First-principles data

Within HSE06, C on O's site next to Sc on Hf's site in monoclinic HfO2 (P21/c) (charge +1, spin 1, on the O site with 3 Hf at a mean 2.08 Å, about C1 symmetry, nucleus: Sc with 6 O at 2.06 to 2.19 Å and 1 C at 2.31 Å, part of the defect, 2.31 Å from the atom with the most spin) (remark: transition-metal guests' couplings missed their lab check; the ground state is unsure) is found to have a Fermi contact hyperfine coupling of ⁴⁵Sc of 6.03 MHz and a ⁴⁵Sc dipolar hyperfine coupling constant T (A∥ = a_iso + 2T) of 7.43 MHz.